Simulation summary

According to r²SCAN on HSE06 geometries, the In_Hf–Va_O center in monoclinic hafnia (charge -2, spin 1/2, on the O site with 3 Hf at a mean 2.08 Å, about C1 symmetry, nucleus: Hf with 7 O at 2.04 to 2.26 Å, 5.8 Å from the atom with the most spin) (remark: hardly checked against measurements for such a metal; the orbital term is left out, and may be large; the isotropic part lacks core polarization) has an isotropic hyperfine coupling constant of ¹⁷⁷Hf of 8.70 MHz and a dipolar ¹⁷⁷Hf hyperfine coupling constant T (A∥ = a_iso + 2T) of -0.36 MHz. According to HSE, Cu_Hf in HZO (Pc) (polar orthorhombic phase, Hf and Zr in alternate (001) planes, charge 0, spin 3/2, about C1 symmetry, nucleus: Hf with 7 O at 2.01 to 2.36 Å, 4.01 Å from the atom with the most spin) (remark: hardly checked against measurements for such a metal; a lower, rearranged state exists; the isotropic part lacks core polarization) has an isotropic hyperfine coupling constant of ¹⁷⁷Hf of -4.13 MHz and a dipolar ¹⁷⁷Hf hyperfine coupling constant T (A∥ = a_iso + 2T) of 0.09 MHz. At the r²SCAN on HSE06 geometries level, a vacancy of O next to a vacancy of Si in HfSiO4 (I41/amd) (charge -1, spin 1/2, about C1 symmetry, nucleus: Hf with 8 O at 1.92 to 2.37 Å, 4.48 Å from the atom with the most spin) (remark: this charge is never the stable one; the isotropic part lacks core polarization) shows an isotropic hyperfine coupling constant of ¹⁷⁷Hf of 9.00 MHz and a dipolar ¹⁷⁷Hf hyperfine coupling constant T (A∥ = a_iso + 2T) of 0.98 MHz.